First-principles data

Calculations on gallium on the gold site (Ga$_{Au}$) (site 4 of 5) in tetragonal Pt$_{3}$Au$_{12}$Ag [No. 123] (substituted fraction x = 1/24) with SG4 yield a density of electronic states g(E) within roughly 0.4 eV on either side of the Fermi level of 0.317 states/eV per atom. Calculations on a thin film exposing the (110) face of Hf$_{2}$MnRh (thickness ~9 Å, Ir replacing the outermost Mn atoms) with HSE06 hybrid DFT yield a WF of 4.41 eV. With DFT (PBEsol), we obtain for Ta2NbWC4 [P4mm] a C$_{33}$ of 788.0 GPa, a C$_{44}$ of 164.1 GPa, a Poisson's ratio (Voigt–Reuss–Hill average) of 0.244, a polycrystalline longitudinal elastic wave velocity v$_{l}$ of 6.938 km s⁻¹, a v$_{t}$ (polycrystal) of 4.039 km s⁻¹ and a Debye temperature from elastic constants of 604.0 K. With DFT (PBEsol), we obtain for neutral boron in an interstitial position (B$_{i}$) in tetragonal Co$_{2}$Ge [No. 129] (24 atoms per supercell) a max. displacement of host atoms of 1.056 angstrom. With MACE-MPA-0 (machine-learned potential), we obtain for tetragonal Ta$_{5}$W$_{4}$Pt [No. 123] a volume of 17.0 Å3/atom. With PET-MAD-S 1.6 (machine-learned potential), we obtain for a neutral vacancy on the tellurium sublattice (V$_{Te}$) in tetragonal Pd$_{5}$Ag$_{2}$Te [No. 107] (32 atoms per supercell, pure elements as reference) an E$_{form}$ of 3.25 eV. Calculations on arsenic on the phosphorus site (As$_{P}$) in monoclinic AlPSe$_{3}$ [No. 12] (substituted fraction x = 1/6) with MN12-SX yield a computed largest spacing between adjacent energy levels near the Fermi level of 1.745 eV and a computed HOMO-LUMO gap of 1.745 eV. Calculations on rhombohedral Ba$_{4}$N$_{2}$F [No. 166] with r2SCAN meta-GGA yield a density of electronic states g(E) within roughly 0.4 eV on either side of the Fermi level of 0.255 states/eV per atom. With vdW-DF-cx, we obtain for a (001) film of NiCu (about 8 Å thick ({10-11} on the underlying hexagonal axes), with Co for the outermost Cu) (remark: doubtful: the cells may differ in a second way, such as a distortion that only some of them made, so their differences needn't come from the stated change) a WF of 4.64 eV. With r2SCAN meta-GGA, we obtain for trigonal MgZn$_{2}$N$_{2}$ [No. 164] an a of 3.309 angstrom, a lattice parameter c of 5.727 angstrom, a density of 5.597 g/cm³, a mean nearest-neighbour distance of 2.082 angstrom and a smallest interatomic separation of 2.019 angstrom. Calculations on a (110)-oriented surface of cubic ZrPtPdIn [No. 216] (film thickness 6.9 Å) with HSE12+SOC yield a WF of 4.06 eV. Calculations on neutral antisite silver on the copper sublattice (Ag$_{Cu}$) in rhombohedral Ag$_{2}$CuAl$_{2}$ [No. 160] (35 atoms per supercell, pure elements as reference) with r2SCAN+SOC (remark: doubtful: it includes the strain energy of another functional's geometry) yield an E$_{form}$ of 0.05 eV.